Calculated properties

RPBE at r2SCAN's lattice run on hexagonal lanthana in P-3m1, oxygen self-interstitial neighboring a germanium substitutional on lanthanum, charge -1, C1 but nearly Cs symmetry, local vibrational mode: the 2nd highest of 5, mostly of atoms other than the defect's O (remark: its lab check passed, but had no case like this; the structure may be metastable in r2SCAN; the structure changed as it relaxed) finished: harmonic wavenumber = 642 cm-1
rev-vdW-DF2 run on Ge(100)-(2×1) with 0.5 ML SH and 0.5 ML H (one of each on every dimer, SH all on one side of the row), band of the symmetric Si-C stretch of CH3 bonded to Si (one mode per cell) at the reacting site after the step S-H* + SiMe3(NMe2) → S-SiMe3* + HNMe2, 1.3 nm² surface cell (remark: the product may have lower forms) finished: harmonic wavenumber = 611 cm-1